| Formula | Symmetry | Case | Functional | Remark | Result | experiment |
|---|---|---|---|---|---|---|
| LiAg2In2 | R-3m | - | PBE | - | atomic volume 20.3 Å³/atom | - |
| MgCdZn2O4 | P3m1 | (11-20) surface plane, 8.4 Å thick | PBE | - | average nearest-neighbor distance 1.979 Å; film thickness measured between the outermost atomic centers 7.399 Å; minimum distance between any two atoms 1.886 Å | - |
| GeBiSbTe4 | C2/m | 2D sheet, 1-layer slab | optB86b-vdW | doubtful: it includes the strain energy of another functional's geometry | E_form -0.10 eV atom⁻¹ | - |
| H2Al2SO3 | - | neutral O vacancy (site 3 of 3) in a sheet, 32-atom cell | HSE06@PBE | doubtful | electron affinity 0.81 eV | - |
| delafossite PtCoO2 | - | Cu_Co center, dopant: Cu, 25% | PBEsol | - | length of lattice vector a 2.824 Å; unit-cell parameter c 17.84 Å; average distance from the impurity site to the 6 nearest atoms 1.970 Å; ΔV_atom/V_atom 1.852 % | - |
| WP | I41md | (110) surface, 5.7 Å film | PBEsol | - | surface formation energy 2.19 J m-2 | - |
| Ga3PAsSb | P3m1 | (11-20) surface, 4.1 Å film | vdW-DF-cx | doubtful: it includes the strain energy of another functional's geometry | surface formation energy 0.59 J m-2 | - |
| BiSbSeTe2 | - | 2D sheet | PBE | - | IP 5.25 eV | - |
| GaAl5As6 | P3m1 | Si substituting for As (site 4 of 6), 4.17% Si | HSE06 | doubtful | total spin moment per cell 0.000 Bohr magnetons; maximum local spin moment 0.000 Bohr magnetons | - |
| diamond-cubic Ge | Fd-3m | (111) surface, 13.3 Å film, hydrogen-capped | PBE | - | calculated bandgap energy 0.24 eV | - |
| Sn3ZnO4 | Pmm2 | 2D sheet, 2 monolayers | r²SCAN+D3(BJ)-ATM | doubtful | IP 4.96 eV | - |
| GaBSb2 | R3m | (11-20) surface plane, 8.0 Å thick | SevenNet-0 (machine-learned potential) | - | surface formation energy 0.24 J m-2 | - |
| MgZnSnSiO6 | R3 | - | RPBE | doubtful: it includes the strain energy of another functional's geometry | E_mix (ref. Zn2SnSiO6 and Mg2SnSiO6, both R3) -6.372 meV atom⁻¹ | - |
| SnBiSbTe4 | R-3m | 2D sheet, 2 monolayers | r²SCAN+rVV10 | - | electron affinity 4.30 eV | - |
| Zn2SeTe | P3m1 | (11-20) surface, 6.2 Å film | PW91 | doubtful: it includes the strain energy of another functional's geometry | surface formation energy 0.28 J m-2 | - |
| HfZrTiN3 | Imm2 | C_N center (site 1 of 3), dopant: C, 6.67% | PBEsol | - | electronic DOS in a window of about ±0.4 eV centered on the Fermi energy 0.365 states/eV per atom | - |
| Cs2PtI6 | Fm-3m | - | PBEsol | - | E_form -1.04 eV atom⁻¹ | - |
| wurtzite BP | P63mc | - | GFN1-xTB (tight binding) | - | calculated width of the largest electronic gap close to E_F 2.622 eV; calculated ε(lowest unoccupied) − ε(highest occupied) 2.622 eV | BP (adamantine, F-43m): band gap 2.0 eV (300 K) |
| In2AlAs2Sb | Imm2 | (100) surface plane, 8.5 Å thick | r2SCAN | - | surface formation energy 0.55 J m-2 | - |
| Cu2As | P4/nmm | (100) surface plane, 5.6 Å thick | PBEsol | - | electronic DOS in a window of about ±0.2 eV centered on the Fermi energy 0.510 states/eV per atom | - |
| Sn3Ge5 | P-43m | neutral Sn vacancy, 32-atom cell, Ge-rich | PBEsol | - | defect formation energy 2.40 eV | - |
| LaY2ScO6 | R3 | - | PBE | - | E_form -3.49 eV atom⁻¹ | - |
| antifluorite dirubidium selenide | Fm-3m | (111) surface plane, 9.2 Å thick | PBEsol | - | IP 3.10 eV | - |
| LiMoC2 | R-3m | (11-20) surface plane, 7.7 Å thick | r2SCAN | doubtful | surface formation energy 0.55 J m-2 | - |